DFT results

With B3LYP-D4/C-PCM with no outer waters, we obtain for [In(C₈H₅O₄)(OH)(H₂O)₄]+ in water (octahedral, singlet, ligand bound by 1 carboxyl O, protonated at carboxyl O; ligand, in any protonation state: phthalate) a bond length from In to the ligand's carboxyl O of 2.163 Å, a bond length from In to hydroxide of 2.050 Å, a shortest bond length from In to water of 2.237 Å and a longest bond length from In to water of 2.283 Å.